Calculated properties

PET-OMAD-S (machine-learned potential) predicts that Zn2SrSb2 [P-3m1] ((0001)-plane biaxial strain: +4.5%) has an E_strained − E_unstrained of 25.07 meV/atom and a mean biaxial stress (tension positive) of 3.136 GPa.

GGA-PBEsol gives CdTe ((001)-plane biaxial strain: -1.5%) an E_strained − E_unstrained of 2.162 meV/atom and a mean biaxial stress (tension positive) of -0.647 GPa.

LDA predicts that Pb2SnS2Se [I4/mmm] (-0.75% biaxial strain in the (001) plane) has an E_strained − E_unstrained of 1.488 meV/atom and a mean biaxial stress (tension positive) of -1.298 GPa.

r²SCAN gives rhombohedral NaN3 ((0001)-plane biaxial strain: +0.8%) an E_strained − E_unstrained of -0.042 meV/atom and a mean biaxial stress (tension positive) of 0.313 GPa.

RPBE gives SnSi3 [P3m1] ((0001)-plane biaxial strain: -0.8%) an E_strained − E_unstrained of 1.560 meV/atom and a mean biaxial stress (tension positive) of -1.280 GPa.

LDA predicts that ZnMgSSe [P3m1] ((0001)-plane biaxial strain: -0.5%) has an E_strained − E_unstrained of 0.424 meV/atom and a mean biaxial stress (tension positive) of -0.578 GPa.

PET-OMat-S (machine-learned potential) predicts that SiSn [P-6m2] (+0.75% biaxial strain in the (0001) plane) has an E_strained − E_unstrained of 1.236 meV/atom and a mean biaxial stress (tension positive) of 0.943 GPa.

LDA predicts that AlB2N2P [P3m1] ((0001)-plane biaxial strain: +0.75%) has an E_strained − E_unstrained of 1.510 meV/atom and a mean biaxial stress (tension positive) of 3.573 GPa.

r²SCAN gives Si2CSn [Fmm2] (uniaxial strain ε = +2% along [001]) an E_strained − E_unstrained of 3.607 meV/atom and a uniaxial tensile stress (negative in compression) of 3.181 GPa.

GGA-PBEsol gives GaN (uniaxial ε_[0001] = -3%, ε⊥ = 0) an E_strained − E_unstrained of 13.83 meV/atom.

MACE-MPA-0 (machine-learned potential) gives L12 Ni3Ge [Pm-3m] (+0.8% uniaxial strain along [111]) an E_strained − E_unstrained of 0.600 meV/atom and a uniaxial tensile stress (negative in compression) of 2.095 GPa.

MEAM (force field) predicts that Pd [Fm-3m] (+2.4% uniaxial strain along [001], other dimensions held) has an E_strained − E_unstrained of 5.850 meV/atom and a uniaxial tensile stress (negative in compression) of 5.168 GPa.

PET-OMAD-S (machine-learned potential) predicts that ZnSiN2 [R3m] ((11-20)-plane biaxial strain: +4.5%) has an E_strained − E_unstrained of 45.15 meV/atom and a mean biaxial stress (tension positive) of 13.99 GPa.

PET-OMAD-S (machine-learned potential) predicts that hcp Re ((0001)-plane biaxial strain: +1.2%) has an E_strained − E_unstrained of 7.382 meV/atom and a mean biaxial stress (tension positive) of 6.673 GPa.

PBE+D3(BJ) gives BaCO3 [R3m] (uniaxial strain ε = +4.5% along [0001]) an E_strained − E_unstrained of 1.875 meV/atom and a uniaxial tensile stress (negative in compression) of 1.109 GPa.

r²SCAN gives cubic AlP ((001)-plane biaxial strain: -2%) an E_strained − E_unstrained of 7.443 meV/atom and a mean biaxial stress (tension positive) of -2.965 GPa.